Calculations on O₅OsPb₂ (space group Immm) with r2SCAN yield an occupation n_6s per Pb atom of 1.7, a barycentre of the filled part of the Pb 6s band referenced to the Fermi energy of -6.63 eV, an occupation n_6p per Pb atom of 0.9, a barycentre of the filled part of the Pb 6p band referenced to the Fermi energy of -4.30 eV, an occupation n_5d per Os atom of 5.2 and a barycentre of the filled part of the Os 5d band referenced to the Fermi energy of -4.87 eV. With r2SCAN, we obtain for Mg₂NiRh (space group P4/mmm) a plasma energy of 5.21 eV, a root-mean-square Fermi velocity of 6.37 ×10⁵ m/s, a ρ_0λ product of 13.0 ×10⁻¹⁶ Ω m², a minimum unscreened plasma frequency of 4.82 eV, a maximum plasma frequency of 5.40 eV and a figure of merit ρλ along the optimal transport axis of 11.8 ×10⁻¹⁶ Ω m². With r2SCAN+rVV10, we obtain for C₈H₈B₂F₄ (space group P2₁/c) a m_e*[010] of 1.8 m0, an effective mass m_n* for electrons 2° away from the c axis of 2.4 m0 and a m_n* at 2° to the bc-plane normal of 32 m0. Calculations on C₁₄H₁₉N (space group P1̄) with r2SCAN+rVV10 yield an occupation n_2p per C atom of 2.9, an occupied C 2p band center relative to the valence band maximum of -4.83 eV, an occupation n_1s per H atom of 0.7, an occupied H 1s band center relative to the valence band maximum of -5.39 eV, an occupation n_2p per N atom of 3.9 and an occupied N 2p band center relative to the valence band maximum of -3.91 eV. With r2SCAN+rVV10, we obtain for CePrH2Cl4 (space group P-6m2) a Bader partial charge averaged over Ce sites of 1.97 e, a Bader partial charge averaged over Pr sites of 2.04 e, a Bader partial charge averaged over H sites of -0.59 e and a Bader partial charge averaged over Cl sites of -0.71 e. With r2SCAN+rVV10, we obtain for AuO (space group C2/m) a K_0 of 62 GPa. Calculations on Sc2CoSn2 (space group Ibam) with r2SCAN yield an orbital-resolved DOS at E_F for Sc 3d (eV⁻¹ per Sc atom) of 0.60, an orbital-resolved DOS at E_F for Co 3d (eV⁻¹ per Co atom) of 0.44, an orbital-resolved DOS at E_F for Sn 5s (eV⁻¹ per Sn atom) of 0.015 and an orbital-resolved DOS at E_F for Sn 5p (eV⁻¹ per Sn atom) of 0.28. With r2SCAN, we obtain for HfSiZr (space group P6̄2m) a lightness (L*) of 81, a CIELAB red-green coordinate a* of -5, a CIELAB b* of 19 and a C* value in CIELAB color space of 20. Calculations on BaF₅Ga (space group C2/c) with HSE06 yield a calculated minimum direct band gap of 8.27 eV and a calculated band gap including spin-orbit coupling of 8.24 eV. With r2SCAN, we obtain for G-phase Co₁₆Si₇Ti₆ a normalized volume derivative of the magnetic moment, (V/M)(dM/dV) of 3.00 and a hydrostatic bulk modulus of 196 GPa. Calculations on Na₃SbSe₃ (space group P2₁3) with r2SCAN+rVV10 yield a K/μ of 1.80, a P-wave velocity V_P of 3.21 km/s, a shear sound velocity of 1.81 km/s, a Debye-averaged speed of sound of 2.01 km/s, a Debye characteristic temperature of 204 K and a minimum lattice thermal conductivity of 0.44 W/(m K). With r2SCAN+rVV10, we obtain for As₃Ba₂Ni (space group Fmmm) a main component V_zz of the EFG tensor at Ni of 5.06 ×10²¹ V/m², a Ni quadrupolar asymmetry parameter η_Q of 0.12, a magnitude of the Ni quadrupole coupling constant of 19.8 MHz and a Ni NQR frequency ν_NQR (highest line) of 9.93 MHz.